crystal  case  theory  d_min(O–Mo), adsorbate O to surface Mo [Å]  d_min(C–Mo), adsorbate C to surface Mo [Å]  largest O-C bond length inside the adsorbate [Å]  O–H bond length in the adsorbate [Å]
COOH adsorbed on Mo(110) with an I precoverage of 5.3 nm⁻²  cell cross-section 1.12 nm^2  rev-vdW-DF2  2.15  2.10  1.35  0.98